Task: estimate the DFT-r2SCAN result for Be1 N2 Sr2 (I4/mmm).
Answer: lattice parameter a 3.815 Å, lattice constant c 11.84 Å, ρ 4.093 g cm⁻³ and nearest-neighbor distance averaged over all atoms 1.955 Å